Calculated properties

transition-state theory on ωB97M-V//r²SCAN+rVV10 run on methylated amorphous SiO2 as a model for SiOCH, with 2.8 Si–CH3 nm⁻² and 1.4 OH nm⁻², reaction O-H* + Ge2H6 → O-GeH2(GeH3)* + H2, 1.45 nm² cell, gas at 10 Pa (remark: not checked against measurements; one patch of a glass that a learned potential made; the slab may have a lower form) finished: common logarithm of k_des in s⁻¹ for the volatile product at 250 °C = 13.0